Computed values

bare Cu(111), reaction HfCl4 → HfCl3* + Cl* at a full inhibitor layer of benzotriazole (bound by benzotriazole → C6H4N3* + ½ H2; 4.7 per nm²), 1.48 nm² cell, gas at 10 Pa
functional: transition-state theory on r2SCAN+rVV10
remark: not checked against measurements; from a constrained structure, not a true saddle; with estimated vibrations
Arrhenius activation energy of the reaction from the adsorbed state (250 °C): 2.15 eV
log10 of the prefactor of the reaction from the adsorbed state in s⁻¹ (250 °C): 12.7
log10 of the rate constant of the reaction from the adsorbed state in s⁻¹ (250 °C): -7.9
log10 of the reverse rate constant in s⁻¹ (250 °C): 12.4
log10 of the forward rate per site in s⁻¹, ignoring the reverse reaction (250 °C): -18.1

SiOCH model surface of methylated a-SiO$_2$ (2.8 Si-CH$_3$/nm², 1.4 OH/nm²), reaction O-H* + PH3 → O-PH2* + H2, 1.45 nm² surface unit cell, gas-phase pressure of 10 Pa
functional: transition-state theory on rev-vdW-DF2//r2SCAN+rVV10
remark: this method missed its lab check on sticking probabilities; one patch of a glass that a learned potential made; the slab may have a lower form
Arrhenius activation energy of the reaction from the adsorbed state (250 °C): 2.76 eV
log10 of the rate constant of the reaction from the adsorbed state in s⁻¹ (250 °C): -15.4
log10 of the reverse rate constant in s⁻¹ (250 °C): -12.8
log10 of the reaction probability per collision (250 °C): -27.0

amorphous TiO2 with 4.1 OH per nm², reaction O-H* + Hf(NMe2)4 → O-Hf(NMe2)3* + HNMe2 (Hf(NMe2)4 = tetrakis(dimethylamido)hafnium) at a full inhibitor layer of bis(dimethylamino)dimethylsilane (bound by SiMe2(NMe2)2 + H* → SiC4H12N* + C2H7N; 2.0 per nm²), 1.46 nm² cell, gas at 10 Pa
functional: transition-state theory on HSE06-D3(BJ)//r2SCAN+rVV10
remark: not checked against measurements; from a constrained structure, not a true saddle; one patch of a glass that a learned potential made; the true top may be higher; with estimated vibrations
Arrhenius activation energy of the reaction from the adsorbed state (250 °C): 0.75 eV
log10 of the rate constant of the reaction from the adsorbed state in s⁻¹ (250 °C): 2.0
log10 of the reverse rate constant in s⁻¹ (250 °C): 1.0
log10 of the reaction probability per collision (250 °C): -8.5

pristine W(110), reaction MoCl5 → MoCl4* + Cl* at a full inhibitor layer of 1-hexyne (bound by BuCCH → C6H9* + ½ H2; 5.4 per nm²), 1.48 nm² surface unit cell, gas-phase pressure of 10 Pa
functional: transition-state theory on optB88-vdW//r2SCAN+rVV10
remark: not checked against measurements; an unconfirmed saddle; the adsorbed precursor is ionized, so this holds only at about one per cell; the top may be a constrained point on the way into the layer; with estimated vibrations
Arrhenius activation energy of the reaction from the adsorbed state (400 °C): 2.09 eV
log10 of the rate constant of the reaction from the adsorbed state in s⁻¹ (400 °C): -4.2
log10 of the forward rate per site in s⁻¹, ignoring the reverse reaction (400 °C): -9.0